DFT results

The (110) surface of LiMg2InTe4 [Pmn21] was studied in r2SCAN+rVV10, where its VBM depth below vacuum equals 5.89 eV.
rhombohedral Ba1 Hf1 N2 [#166] was studied in DFT-r2SCAN, where its mean atomic volume equals 15.6 Å3/atom.
Within DFT-r2SCAN, monoclinic Mg3 O6 Te1 [#15] is found to have a net spin moment of 0.00 μB per atom.
rhombohedral Ca1 Fe1 O24 P6 Sb2 Ti1 [#146] was studied in r2SCAN+U, where its formation energy from the elements equals -2.44 eV/atom.
Within r2SCAN+rVV10, orthorhombic Se1 Sn1 Sr4 Te1(101) [#24] (remark: may be polar) is found to have a surface energy of 0.66 J/m^2.
SrMn15TeS15 [Cm] was studied in DFT-HSE06, where its mean atomic volume equals 18.7 Å3/atom.
tetragonal Cu2 Nb3 Sn2 [#123] was studied in DFT-r2SCAN, where its mass per unit volume equals 8.06 g/cc, its decomposition energy (negative if stable) equals 212 meV per atom, its atomization energy per atom equals 4.73 eV/atom and its electronic DOS g(EF) equals 0.49 per eV per atom.
Cs4Bi2O5 [P21/m] was studied in r2SCAN+rVV10, where its formation energy from the elements equals -1.49 eV/atom.